Calculated properties

At the HSE06 level, a Bi dopant on an Al site in rhombohedral AlF₃ shows a distance from the Bi atom to its nearest neighbour, F (charge +2) of 1.97 Å, a displacement of the Bi atom from the lattice site (charge +2) of 0.00 Å, a distance from the Bi atom to its nearest neighbour, F (charge +1) of 2.07 Å, a displacement of the Bi atom from the lattice site (charge +1) of 0.01 Å, a distance from the Bi atom to its nearest neighbour, F (charge 0) of 2.18 Å and a displacement of the Bi atom from the lattice site (charge 0) of 0.03 Å.